| formula | case | theory | remark | result |
|---|---|---|---|---|
| WO3 with an amorphous structure | one He atom | r2SCAN on r2SCAN+rVV10 geometries | not checked against measurements; a learned potential made the glass; its cells are open ones, with large voids; in some cells the top is approximate, as no saddle converged, or counted from a lower form of the glass, or the barrier is only a lower bound for its path, or a lower path may be missing | median percolation barrier for diffusion through 3 glass cells, each measured from its deepest site 0.01 eV |
| TiSi2O6 with an amorphous structure | one CO molecule | PBE0-D3(BJ) on r2SCAN+rVV10 geometries | not checked against measurements; a learned potential made the glass; in some cells counted from a lower form of the glass | median percolation barrier for diffusion through 5 glass cells, each measured from its deepest site 1.41 eV |
| Hf2Si2O5N2 with an amorphous structure | one Ar atom | r2SCAN+rVV10 | not checked against measurements; a learned potential made the glass; in some cells what the saddle joins is unconfirmed, or the top is approximate, as no saddle converged, or the energy may include a settling of the glass | median percolation barrier for diffusion through 5 glass cells, each measured from its deepest site 3.22 eV; E_top − E_site for diffusion, ZPE included (highest point of the easiest path through the glass above the lowest-energy site, 5-cell median) 3.23 eV |
| GeS2 with an amorphous structure | one Ne atom | rev-vdW-DF2 on r2SCAN+rVV10 geometries | not checked against measurements; a learned potential made the glass; in some cells the top is approximate, as no saddle converged, or a lower site may be missing, or the barrier is only a lower bound for its path | median percolation barrier for diffusion through 5 glass cells, each measured from its deepest site 0.35 eV |